DFT results

- NbCu3 (space group P4/nmm): PBEsol (remark: doubtful) N(E) within ~0.2 eV of EF 0.502 states/eV per atom
- MoCaAsO6 (space group No. 149), with the lattice vectors of BaMoAsO6: HSE06 N(E) within ~0.2 eV of EF 0.241 states/eV per atom